Task: estimate the ωB97M-V with measured sublimation enthalpies result for the reaction Cu(hfac)(cod)(g) + 5/2 H2(g) + 4 O2(g) → Cu(s) + cod(g) + 5 CO2(g) + 6 HF(g) (cod: 1,5-cyclooctadiene, hfac: hexafluoroacetylacetonate) (remark: this method missed its lab check).
Answer: heat of reaction at 298 K (ΔH) -19.89 eV

Q: What does ωB97M-V with measured sublimation enthalpies and rev-vdW-DF2's formation energy of the solid give for MoSi₂ deposition via MoO₂Cl₂(g) + 5 Si₂Cl₆(g) + 2 H₂(g) → MoSi₂(s) + 8 SiCl₄(g) + 2 H₂O(g) (remark: this method missed its lab check)?
A: The heat of reaction at 298 K (ΔH) is -5.18 eV.